Computed values

CsHgSb (space group R3m, #160) by DFT-PBEsol → lowest optical-branch frequency at the BZ center (negative for an imaginary mode) 37.50 cm-1
cubic CsCdCl3 (space group Pm-3m) by BLYP → lowest optical-branch frequency at the BZ center (negative for an imaginary mode) 47.28 cm-1
Pb2ScNbO6 (space group Fm-3m, #225), using the Pb2AlNbO6 cell parameters by DFT-PBEsol → lowest optical-branch frequency at the BZ center (negative for an imaginary mode) -191.0 cm-1, average electronic part of the relative permittivity 7.222, isotropically averaged refractive index n(λ → ∞) 2.687, birefringence n_∥ − n_⊥ relative to the optic axis 0.000
Ti6Ge2Si (space group P-62m, #189) by MACE-MPA-0 (machine-learned potential) → lowest optical-branch frequency at the BZ center (negative for an imaginary mode) 135.7 cm-1